DFT results

Task: estimate the r2SCAN meta-GGA result for CuAgCo (space group P2/m, No. 10).
Answer: net spin moment 0.63 μ_B/atom

Q: What does HSE06 hybrid DFT give for the (110) surface of Al2CuNi (space group P4/mmm, No. 123) (8.2 Å slab) (remark: doubtful)?
A: The work function Φ is 4.80 eV.

Q: What does SCAN give for a sheet of HfSn2S6 (space group P-31m) (3 layers)?
A: The electron affinity is 5.82 eV.

Task: estimate the TASK result for a neutral P-on-Ga antisite defect (P_Ga) (site 4 of 4) in Ga6In2P7As (space group Cm, No. 8) (32 atoms per supercell) (remark: doubtful).
Answer: net spin magnetic moment per cell 0.222 μ_B and largest atomic spin magnetic moment 0.035 μ_B